DFT results

a-Si0.82Na0.1B0.08O1.81 | r2SCAN+rVV10 (remark: a learned potential made the glass) | mass density ρm: 2.234 g/cc | tensile modulus: 59.2 GPa | ⟨CN_cation⟩: 4.05 | mean bond length ⟨d⟩: 1.713 Å | E_form: -2.89 eV/atom
a-La0.8Ti0.2O1.6 | r2SCAN+rVV10 (remark: a learned potential made the glass) | mass density ρm: 5.896 g/cc | tensile modulus: 83.2 GPa | ⟨CN_cation⟩: 6.39 | mean bond length ⟨d⟩: 2.378 Å | E_form: -3.66 eV/atom
amorphous Si71Al29 oxynitride with 50% N | r2SCAN+rVV10 (remark: a learned potential made the glass) | mass density ρm: 2.869 g/cc | tensile modulus: 174 GPa | ⟨CN_cation⟩: 4.07 | mean bond length ⟨d⟩: 1.740 Å | E_form: -2.00 eV/atom
a-S0.286As0.27Te0.264Si0.18 | HSE (remark: a learned potential made the glass) | calculated band gap (tail states excluded): 2.06 eV
amorphous Al69Y31 oxide | r²SCAN (remark: a learned potential made the glass) | total dielectric constant (electronic + ionic): 12.7
a-Zn0.55Ge0.28W0.17O1.62 | r2SCAN+rVV10 (remark: a learned potential made the glass) | mass density ρm: 5.534 g/cc | tensile modulus: 71.7 GPa | ⟨CN_cation⟩: 4.46 | mean bond length ⟨d⟩: 1.901 Å | E_form: -1.82 eV/atom
amorphous As15Te59Se26 | r2SCAN+rVV10 (remark: a learned potential made the glass) | mass density ρm: 5.273 g/cc | tensile modulus: 17.9 GPa | average coordination number: 2.29 | mean bond length ⟨d⟩: 2.658 Å | E_form: 0.0794 eV/atom
a-As0.39Te0.3Sb0.2Ge0.11 | r2SCAN+rVV10 (remark: a learned potential made the glass) | mass density ρm: 5.466 g/cc | tensile modulus: 25.9 GPa | average coordination number: 2.88 | mean bond length ⟨d⟩: 2.656 Å | E_form: 0.0754 eV/atom
a-Ta0.68Bi0.26Pb0.06O2.15 | r2SCAN with HSE06's shift (remark: a learned potential made the glass) | calculated E_Tauc: 4.16 eV | refractive index n at λ = 633 nm: 2.200
a-Te0.85Ge0.15 | HSE (remark: a learned potential made the glass) | calculated band gap (tail states excluded): 1.22 eV
a-Zr0.5Bi0.31Ti0.19O1.85 | r2SCAN+rVV10 (remark: a learned potential made the glass) | mass density ρm: 6.290 g/cc | tensile modulus: 93.7 GPa | ⟨CN_cation⟩: 5.95 | mean bond length ⟨d⟩: 2.146 Å | E_form: -2.94 eV/atom
amorphous Ge38Sb16Te34Se12 | r2SCAN with HSE06's shift (remark: a learned potential made the glass) | refractive index n at λ = 1550 nm: 4.768
amorphous silicon aluminum oxynitride (Si0.55Al0.45O0.744N0.687) | r²SCAN (remark: a learned potential made the glass) | total dielectric constant (electronic + ionic): 8.08
a-Se0.47Sb0.42As0.11 | r2SCAN+rVV10 (remark: a learned potential made the glass) | mass density ρm: 5.312 g/cc | tensile modulus: 21.2 GPa | average coordination number: 2.70 | mean bond length ⟨d⟩: 2.658 Å | E_form: -0.115 eV/atom
amorphous N38Si32H30 at 2.261 g/cm³ | r2SCAN with HSE06's shift (remark: a learned potential made the glass; this method failed a lab check: refractive index) | refractive index n at λ = 633 nm: 1.895
a-Zn0.35Si0.3W0.2Ga0.15O1.78 | r2SCAN+rVV10 (remark: a learned potential made the glass) | mass density ρm: 4.569 g/cc | tensile modulus: 55.8 GPa | ⟨CN_cation⟩: 4.29 | mean bond length ⟨d⟩: 1.827 Å | E_form: -2.25 eV/atom
a-Te0.49Se0.26As0.25 | r2SCAN+rVV10 (remark: a learned potential made the glass) | mass density ρm: 5.167 g/cc | tensile modulus: 17.3 GPa | average coordination number: 2.34 | mean bond length ⟨d⟩: 2.615 Å | E_form: 0.0673 eV/atom
amorphous silicon aluminum calcium oxynitride (Si0.6Al0.25Ca0.15O0.992N0.489) | r2SCAN with HSE06's shift (remark: a learned potential made the glass) | calculated E_Tauc: 5.41 eV | refractive index n at λ = 633 nm: 1.738
amorphous silicon-nitrogen-hydrogen (40 at.% Si, 35 at.% N and 25 at.% H, density 2.564 g/cm³) | r²SCAN (remark: a learned potential made the glass) | total dielectric constant (electronic + ionic): 8.58
a-Se0.5Te0.33Ge0.17 | r2SCAN+rVV10 (remark: a learned potential made the glass) | mass density ρm: 4.792 g/cc | tensile modulus: 17.0 GPa | average coordination number: 2.41 | mean bond length ⟨d⟩: 2.509 Å | E_form: -0.0512 eV/atom
a-S0.39Sb0.29Ge0.23Te0.09 | r2SCAN with HSE06's shift (remark: a learned potential made the glass; this method failed a lab check: Tauc gap, between like materials) | calculated E_Tauc: 0.833 eV
amorphous aluminum silicon oxynitride (Al0.5Si0.5O1.548N0.135) | r2SCAN+rVV10 (remark: a learned potential made the glass) | mass density ρm: 2.708 g/cc | tensile modulus: 115 GPa | ⟨CN_cation⟩: 4.18 | mean bond length ⟨d⟩: 1.723 Å | E_form: -2.88 eV/atom
a-Hf0.52Nb0.28Ba0.2O1.94 | r²SCAN (remark: a learned potential made the glass) | total dielectric constant (electronic + ionic): 17.3
a-S0.85Ga0.15 | a learned potential | ρ_mass: 2.359 g/cc | atomic number density ρ0: 37.68 atoms/nm³ | average coordination number: 2.367
amorphous C90B5N5 at 3.268 g/cm³ | r2SCAN with HSE06's shift (remark: a learned potential made the glass; this method failed a lab check: refractive index) | refractive index n at λ = 633 nm: 2.610
a-Al0.56Si0.44O1.72 | HSE (remark: a learned potential made the glass) | calculated bandgap energy with band tails included: 5.69 eV
amorphous lanthanum oxynitride (LaO1.091N0.273) | r2SCAN+rVV10 (remark: a learned potential made the glass) | mass density ρm: 6.100 g/cc | tensile modulus: 69.6 GPa | ⟨CN_cation⟩: 5.76 | mean bond length ⟨d⟩: 2.452 Å | E_form: -3.12 eV/atom
amorphous Sb56As13Te31 | r2SCAN with HSE06's shift (remark: a learned potential made the glass; this method failed a lab check: Tauc gap, between like materials) | calculated E_Tauc: 0.274 eV
a-Ge0.38Te0.34In0.16Se0.12 | r2SCAN+rVV10 (remark: a learned potential made the glass) | mass density ρm: 5.578 g/cc | tensile modulus: 33.7 GPa | average coordination number: 3.28 | mean bond length ⟨d⟩: 2.709 Å | E_form: -0.0896 eV/atom
amorphous W0.51B0.37Ir0.12 alloy | r²SCAN (remark: a learned potential made the glass) | mass density ρm: 16.30 g/cc | average coordination number: 11.3 | mean bond length ⟨d⟩: 2.579 Å | E_form: 0.00343 eV/atom
a-La0.46Ta0.45Hf0.09O2 | r²SCAN (remark: a learned potential made the glass) | total dielectric constant (electronic + ionic): 20.7
a-Se0.69Ge0.31 | r2SCAN with HSE06's shift (remark: a learned potential made the glass) | refractive index n at λ = 1550 nm: 2.465